Simulation summary

Task: estimate the r2SCAN+U shifted to the HSE06 gap result for CoCr(PO4)2 (space group P21/m).
Answer: refractive index at long wavelengths 1.97, electronic permittivity 3.87, refractive index at 589 nm 2.15, birefringence at long wavelengths 0.283, birefringence at 589 nm 0.465 and onset of direct absorption at 1 per μm 2.42 eV

Task: estimate the r2SCAN shifted to the HSE06 gap + SOC result for sodium monouranate (space group Cmmm, no. 65).
Answer: refractive index at long wavelengths 1.77, electronic permittivity 3.14, refractive index at 589 nm 1.81, birefringence at long wavelengths 0.248, birefringence at 589 nm 0.278 and Abbe number 29

Task: estimate the r2SCAN+U+rVV10 shifted to the HSE06 gap result for Co2PuBr8 (space group C2/m).
Answer: refractive index at long wavelengths 2.19, electronic permittivity 4.79, refractive index at 589 nm 1.72, birefringence at long wavelengths 0.167, birefringence at 589 nm 0.548 and onset of direct absorption at 1 per μm 1.37 eV

Q: What does r2SCAN shifted to the HSE06 gap give for AgGa2LiSe4 (space group I-4, no. 82)?
A: The refractive index at long wavelengths is 2.48, the electronic permittivity is 6.14, the refractive index at 589 nm is 2.70, the birefringence at long wavelengths is 0.015, the birefringence at 589 nm is 0.004 and the onset of direct absorption at 1 per μm is 2.42 eV.

Task: estimate the r2SCAN+U shifted to the HSE06 gap result for InGaTiF6 (space group C2).
Answer: refractive index at long wavelengths 1.79, electronic permittivity 3.22, refractive index at 589 nm 1.89, birefringence at long wavelengths 0.055, birefringence at 589 nm 0.086 and Abbe number 9.6

Task: estimate the r2SCAN+rVV10 shifted to the HSE06 gap result for C16H19BrN2O (space group P-1, no. 2).
Answer: refractive index at long wavelengths 1.78, electronic permittivity 3.16, refractive index at 589 nm 1.82, birefringence at long wavelengths 0.256, birefringence at 589 nm 0.301 and Abbe number 23

Q: What does r2SCAN shifted to the HSE06 gap give for K3PdF6 (space group P21/c)?
A: The refractive index at long wavelengths is 1.51, the electronic permittivity is 2.28, the refractive index at 589 nm is 1.53, the birefringence at long wavelengths is 0.015, the birefringence at 589 nm is 0.014 and the Abbe number is 35.

Task: estimate the r2SCAN+rVV10 shifted to the HSE06 gap result for La2S6TbTl3 (space group C2/m, no. 12).
Answer: refractive index at long wavelengths 2.54, electronic permittivity 6.46, refractive index at 589 nm 2.72, birefringence at long wavelengths 0.025, birefringence at 589 nm 0.033 and onset of direct absorption at 1 per μm 3.25 eV